We ran r²SCAN+rVV10 on PaIr3(100)/FeB(210) and found that its interfacial work of separation is 4.84 J/m^2, its minimum interfacial distance is 2.04 angstrom and its ΔΦ (PaIr3 relative to FeB) is 0.05 eV.

When Cu3Au(111) on B-type pentoxide-structured Ta2O5(111) is calculated with r²SCAN+rVV10 (remark: this method failed a lab check: a work of adhesion's change between two substrates), the interfacial work of separation is 0.83 J/m^2, the work of adhesion (lesser of the work of separation and twice the metal surface energy) is 0.83 J/m^2 and the contact angle θ is 119 deg.

When PtCoO2(0001)/Ta2O5(100) is calculated with r²SCAN+rVV10 (remark: this method failed a lab check: work of separation), the interfacial work of separation is 2.72 J/m^2.

We ran r²SCAN+rVV10 on LaN(100)/BaSb2O6(10-12) and found that its interfacial work of separation is 1.42 J/m^2, its minimum interfacial distance is 2.02 angstrom and its interfacial dipole shift is -1.58 eV.